HSE06 gives the (001) surface of Ba2CaWO6 (I4/m) (ending in CaWO4 over O, from the bulk band edges) an ionization potential of 6.4 eV.

HSE06 predicts that the (01-11) surface of Ba3CaRu2O9 (P-3m1) (terminated by Ba (out of Ba3O) over O, from the bulk band edges) has an electron affinity of 1.8 eV.